DFT results

Hf2Cr3Mn (space group R-3m), +2.4% uniaxial strain along [11-20] by r²SCAN+rVV10 → volume 14.4 Å³ per atom
ordered CdGe0.5Si0.5As2 (space group I-42m) by DFT-HSE06 → volume 24.7 Å³ per atom
AuAg3TeSe (space group R3), +1.6% biaxial strain in the (0001) plane, other dimensions held by PET-MAD-S 1.6 (machine-learned potential) (remark: without LO-TO splitting) → highest zone-center phonon frequency 195 cm⁻¹
In2GeS (space group R-3m) by r²SCAN+SOC → formation energy -0.20 eV per atom
SnMo3S7Se (space group P3m1) by r²SCAN+D3(BJ) → density 5.093 g/cm³, mean distance to the nearest neighbour 2.457 Å, lattice constant a 3.290 Å, lattice constant c 24.69 Å, mean distance from the Mo site to its 6 nearest neighbours 2.446 Å
In6PAs4Sb (space group P3m1) by TPSSh → calculated smallest direct gap 0.306 eV
Ga2Ag2GeO6 (space group C2/m), at 6 GPa by DFT (LDA) → volume 11.7 Å³ per atom
LaFeCoP2 (space group I-4m2) by rMS-RPBEl → density of states within about 0.2 eV of the Fermi level 0.437 states/eV per atom
Zn4Cd2SeS5 (space group P1), +3% uniaxial strain along [001], other dimensions held by DFT-PBEsol → static dielectric constant 10.1
Pd3S2 (space group R32) by DFT-PBEsol (remark: without LO-TO splitting) → highest zone-center phonon frequency 298 cm⁻¹
Ga2ScYN4 (space group P4/mmm) by DFT-PBEsol → elastic constant C33 309.6 GPa, elastic constant C44 125.1 GPa, Poisson's ratio (Hill average) 0.233, longitudinal speed of sound in a polycrystal 7.607 km/s, transverse speed of sound in a polycrystal 4.486 km/s, elastic Debye temperature 656.3 K
InLuSe2 (space group R3m) by HISS → volume 27.8 Å³ per atom
Hf2N2Se (space group Immm) by DFT-PBEsol → density 8.918 g/cm³, mean distance to the nearest neighbour 2.248 Å, lattice constant a 3.561 Å, lattice constant b 4.109 Å, lattice constant c 11.81 Å, mean distance from the Se site to its 4 nearest neighbours 2.751 Å
pentalithium gallate (Li5GaO4) (space group P2/m) by DFT-HSE06 → density 3.434 g/cm³, mean distance to the nearest neighbour 1.883 Å, lattice constant a 5.023 Å, lattice constant b 3.106 Å, lattice constant c 5.225 Å, β of the conventional cell 92.60 °
VFeSb (space group F-43m), at 2.5 GPa by DFT-PBEsol (remark: without LO-TO splitting) → highest zone-center phonon frequency 290 cm⁻¹
Mg6NPSb2 (space group Fm-3m) by DFT-PBEsol → hole mass (harmonic mean over directions) 0.160 m_e, shear modulus (Hill average) 42.75 GPa, Young's modulus (Hill average) 105.8 GPa, elastic constant C11 136.5 GPa, elastic constant C12 32.37 GPa
ordered MgAu2Se1.5S2.5 (space group P1) by DFT-PBEsol → volume 19.9 Å³ per atom
ordered GeS0.5SeTe0.5 (space group P3m1) by r²SCAN+rVV10 → formation energy -0.11 eV per atom
Al3Rh (space group Pm-3n) by HSE12s → density of states within about 0.2 eV of the Fermi level 0.124 states/eV per atom
Sn4NiPd (space group R-3m) by PET-OMat-S (machine-learned potential) → shear modulus (Hill average) 9.38 GPa, Young's modulus (Hill average) 26.99 GPa, elastic constant C11 82.38 GPa, elastic constant C12 69.69 GPa, elastic constant C13 70.10 GPa, elastic constant C33 82.83 GPa
CuNiSrSi (space group P-6m2) by DFT-HSE06 → calculated band gap 0.00 eV
PbZnBa2 (space group Fm-3m) by PBEsol+D3(BJ) → longitudinal speed of sound in a polycrystal 3.098 km/s, transverse speed of sound in a polycrystal 1.765 km/s, elastic Debye temperature 181.6 K
AlCo2Hf (space group I4/mmm) by PBEsol+SOC → density of states within about 0.4 eV of the Fermi level 0.570 states/eV per atom, largest spin moment on one atom 0.553 μB, largest orbital moment on one atom, in size 0.024 μB
Sb3O4Br (space group P4/mmm) by DFT-PBEsol (remark: doubtful) → mean electronic relative permittivity 7.831, long-wavelength refractive index (mean over directions) 2.799
InGeBiS (space group P3m1) by mBEEF (remark: doubtful: it includes the strain energy of another functional's geometry) → formation energy -0.19 eV per atom
ordered In0.75Al0.25Sb0.5As0.5 (space group R3m) by MACE-MPA-0 (machine-learned potential) → lowest optical phonon at the zone centre (negative if imaginary) 29.94 cm⁻¹
monoclinic indium monoselenide by rev-vdW-DF2 → volume 26.9 Å³ per atom
TlCdRhCl6 (space group P312) by DFT (LDA) (remark: doubtful: it includes the strain energy of another functional's geometry) → formation energy -0.99 eV per atom
ZnPdY4 (space group P4/mmm) by DFT-HSE06 (remark: without LO-TO splitting) → highest zone-center phonon frequency 162 cm⁻¹
WN (space group Pm-3m) by SCAN → density of states within about 0.2 eV of the Fermi level 0.248 states/eV per atom
ordered In0.5Ga0.5Sb (space group Pmm2) by DFT (LDA) (remark: without LO-TO splitting) → highest zone-center phonon frequency 166 cm⁻¹
Cu2CdSnSSe3 (space group Cm), +3% uniaxial strain along [010] by DFT-PBEsol → lowest optical phonon at the zone centre (negative if imaginary) 48.16 cm⁻¹